We ran r2SCAN meta-GGA on interstitial O at the coincidence interface of Si-terminated NiSi2(111) with N-terminated TiN(111) (one solute atom per 0.88 nm², matched at 7:12 surface cells, rotated by 10.9°, TiN strained by -2.8% and -2.8%) (remark: not checked against measurements; an idealized interface, with no sites tried inside the TiN; the fracture surfaces are metastable; the conductor would break within itself first) and found that its E_FS^seg, bulk NiSi2 interstitial site to NiSi2 fracture surface (negative if bound) is -2.95 eV.